α-ZrSb₂
functional: r²SCAN
shear modulus of elasticity: 53.9 GPa
Young's modulus: 134 GPa
transverse contraction ratio: 0.24
crystallographic density Dx: 7.48 g/cm3
bulk modulus: 86.2 GPa
universal anisotropy: 0.07

Tl₂GeI₂Cl₂ (I4/mmm)
functional: r2SCAN+rVV10 shifted to the HSE06 gap
calculated offset of the absorption onset above the band gap: 0.01 eV
photon energy hν at the 10 per micron onset of direct absorption: 2.95 eV
direct optical absorption coefficient α at λ = 589 nm: 8.0 per μm
ideal PCE at 0.5 μm absorber thickness (direct transitions only): 23.8 %